| Crystal | Symmetry | Case | Functional | Remark | Result |
|---|---|---|---|---|---|
| monoclinic CdI3 | No. 5 | - | DFT (r2SCAN) | - | hole conductivity effective mass (directional harmonic mean) 1.480 mₑ |
| trigonal Fe2Co3 | No. 156 | - | PBEsol+DMFT | - | largest persistent d-electron local moment in the paramagnet 1.279 μB; maximum equal-time d-shell moment 2.184 μB; quasiparticle mass enhancement 2.201 |
| monoclinic InGa6P4Sb3 | No. 8 | +1% uniaxial strain along [010] | hybrid DFT (HSE06) | - | photon energy at which the absorption coefficient reaches 10 μm⁻¹ 2.275 eV; reflectance (589 nm) 35.45 %; real refractive index (589 nm) 3.910; optical extinction coefficient at a wavelength of 589 nm 0.346; real refractive index (193 nm) 1.353; optical extinction coefficient at a wavelength of 193 nm 2.817 |
| orthorhombic B5N3PAs | No. 44 | - | DFT (r2SCAN) | - | ΔHf -0.4 eV/atom |
| HfMoCo2Si4 | Pmmm | - | DFT (r2SCAN) | - | ΔHf -0.2 eV/atom |
| orthorhombic ScHfAu4Si2 | No. 38 | -2.4% biaxial strain in the (001) plane, other dimensions held | hybrid DFT (HSE06) | - | calculated band gap Eg 0.0 eV |
| monoclinic C8H18As2O4 | No. 12 | - | rVV10 | - | volume per atom 10 Å³ per atom |
| MnCo2Ga3 | P4/mmm | - | DFT (PBEsol) | - | lattice parameter along the a axis 2.775 Å; length of lattice vector c 9.261 Å; D_calc 8.896 g/cm³; mean nearest-neighbour distance 2.477 Å; smallest first-neighbour distance of gallium 2.454 Å; d_max from Ga to its first coordination shell 2.964 Å |
| triclinic C30H12O4 | No. 2 | - | rVV10 | - | d_max from C to its first coordination shell 1.463 Å |
| bromoform (CHBr3) | No. 173 | - | HSE06+D3 | - | lowest optical-branch frequency at the BZ center (negative for an imaginary mode) 21.44 1/cm |
| CaIn2Sb | P4/mmm | on the lattice of CaIn2Bi | PET-MAD-S 1.6 (machine-learned potential) | - | Hill-averaged shear modulus GH 15.14 GPa; Young's modulus (Voigt–Reuss–Hill average) 39.61 GPa; second-order elastic constant C11 64.04 GPa; second-order elastic constant C12 28.61 GPa; second-order elastic constant C13 20.95 GPa; second-order elastic constant C33 46.70 GPa |
| orthorhombic Cr3Au5 | No. 65 | at 6 GPa | DFT (r2SCAN) | not the ground state | calculated band gap Eg 0.0 eV |